First-principles data

I$_{6}$Pb$_{5}$S$_{2}$ (C2/m), 2D form, 2 monolayers by rVV10 → cleavage energy E$_{cl}$ 0.46 J/m2
S$_{4}$SnTa (P2$_{1}$/m), 2D form, 2 monolayers by r2SCAN+rVV10 → cleavage energy E$_{cl}$ 0.33 J/m2
Mo$_{2}$Se$_{4}$Te$_{2}$Zr (Cm), 2D form, 2 monolayers by rVV10 → cleavage energy E$_{cl}$ 0.47 J/m2
At$_{4}$MgSn (C2/m), 2D form, 2 monolayers by DFT (LDA) → cleavage energy E$_{cl}$ 0.13 J/m2
SnAs (R3m), sheet, 1 layer by r2SCAN+D3(BJ) → cleavage energy E$_{cl}$ 0.32 J/m2
Pt$_{3}$Se$_{4}$Te$_{2}$ (Cm), 2D form, 1-layer by r2SCAN+D3(BJ) → cleavage energy E$_{cl}$ 0.48 J/m2
O$_{8}$W$_{2}$Zr (P$\bar{3}$m1), 2D form, 2 monolayers by rVV10 → cleavage energy E$_{cl}$ 0.56 J/m2
At$_{2}$Br (C2), 2D form, 4 monolayers by r2SCAN+D3(BJ) → cleavage energy E$_{cl}$ 0.22 J/m2
AlCuTe$_{2}$ (Pm), 2D form, 2 monolayers by rVV10 → cleavage energy E$_{cl}$ 0.39 J/m2
MoS$_{2}$Te$_{2}$W (Pm), 2D form, 1-layer by rVV10 → cleavage energy E$_{cl}$ 0.29 J/m2
S$_{2}$Se$_{2}$TiZr (P2/m), 2D form, 1-layer by DFT (LDA) → cleavage energy E$_{cl}$ 0.34 J/m2
MoS$_{2}$Se$_{2}$Ta (P2/m), 2D form, 1-layer by r2SCAN+D3(BJ) → cleavage energy E$_{cl}$ 0.45 J/m2